DFT results

| compound | space group | case | theory | solution energy of O on the C site [eV] | enthalpy of solution of O substituting for C at the solubility limit [eV] | ΔV per O-for-C substitution [Å³] |
|---|---|---|---|---|---|---|
| ScZr3C3 | C2/m | single oxygen impurity atom | r²SCAN+rVV10 | -6.60 | 0.39 | -4.5 |
| Sc2MgC | R-3m | single oxygen impurity atom | r²SCAN | -7.60 | -0.76 | -12.8 |
| Re4TcC3 | P-6m2 | single oxygen impurity atom | r²SCAN | -0.30 | 2.14 | 1.4 |
| Tc3C2 | R-3m | single oxygen impurity atom | r²SCAN | -1.42 | 1.01 | 0.8 |
| Zr2C | P-3m1 | dilute O solute | r²SCAN | -5.73 | 0.40 | -3.0 |
| YScC | F-43m | single oxygen impurity atom | r²SCAN | -6.12 | 0.73 | -8.9 |
| Sc2Hf4Ta2C7 | C2/m | dilute O solute | r²SCAN | -8.97 | -2.23 | -5.1 |
| Zr3Al3C5 | P6_3/mmc | single oxygen impurity atom | r²SCAN | -4.20 | 1.19 | -1.3 |